crystal; space group; theory; result
Rb2CeBr4Cl2; C2/m, No. 12; r2SCAN+rVV10; "mean energy of the filled bromine 4p states measured from the valence band edge -1.04 eV; Cl 3p orbital occupancy per atom 5.4; mean energy of the filled chlorine 3p states measured from the valence band edge -1.57 eV"
Ga2SiSe; I-42d, No. 122; r2SCAN; mean energy of the filled selenium 4p states measured from the valence band edge -3.58 eV
ZnSn2Se4; C2, No. 5; r2SCAN+rVV10; mean energy of the filled selenium 4p states measured from the valence band edge -3.14 eV
CuInTiS3; P21/m, No. 11; r2SCAN; "mean energy of the filled titanium 3d states measured from the valence band edge -3.35 eV; S 3p orbital occupancy per atom 4.7; mean energy of the filled sulfur 3p states measured from the valence band edge -3.74 eV"